Calculated properties

SnPtS2Se2 (Pm) by SG4 -> directionally averaged hole effective mass (harmonic mean) 0.609 m₀
ScBiO3 (Cc), +0.75% axial strain in the [001] direction by PBEsol (remark: doubtful) -> directionally averaged hole effective mass (harmonic mean) 1.807 m₀